With r2SCAN+rVV10, we obtain for a Hf atom (in C6H17HfN2Se; bonded to 2 N and Se, and to 2 O of the surface) of the adsorbed product of the step O-Hf(NEtMe)3* + H2Se → O-Hf(NEtMe)2(SeH)* + HNEtMe (earlier: Hf(NEtMe)4 binds at O-H and loses NEtMe as HNEtMe) on α-cristobalite SiO₂ (101) with silanol number αOH = 4.9 nm⁻² (single silanols) (surface coverage 0.61 nm⁻²) (remark: the product may have lower forms) a shortest bond length Hf-N of 2.01 Å, a longest bond length Hf-N of 2.02 Å, a bond length Hf-Se of 2.64 Å, a shortest bond length Hf-O (to the surface) of 1.98 Å, a longest bond length Hf-O (to the surface) of 2.48 Å and a height above the adsorbate-free surface's top heavy atom of 1.4 Å.

With r2SCAN+rVV10, we obtain for a Hf atom (in C12H30HfN3; bonded to 3 N, and to 2 N of the surface) of the adsorbed product of the step N-H* + Hf(NEt2)4 → N-Hf(NEt2)3* + HNEt2 on β-Si₃N₄ (0001) with surface densities of 6.0 nm⁻² for NH₂ and 6.0 nm⁻² for NH (surface coverage 0.67 nm⁻²) (remark: the product may have lower forms) a shortest bond length Hf-N of 2.05 Å, a longest bond length Hf-N of 2.14 Å, a shortest bond length Hf-N (to the surface) of 2.12 Å, a longest bond length Hf-N (to the surface) of 2.73 Å and a height above the adsorbate-free surface's top heavy atom of 1.8 Å.

Calculations on a Hf atom (bonded to 4 N, and to O of the surface) of intact adsorbed Hf(NMe2)4 on amorphous HfO2 with 6.7 OH per nm² (coverage 0.84 per nm²) with r2SCAN+rVV10 (remark: one small patch, and a learned potential made the glass; at best metastable, as a reacted form is lower; a bond of the surface opens) yield a shortest bond length Hf-N of 2.05 Å, a longest bond length Hf-N of 2.26 Å, a bond length Hf-O (to the surface) of 2.14 Å and a height above the adsorbate-free surface's top heavy atom of 1.8 Å.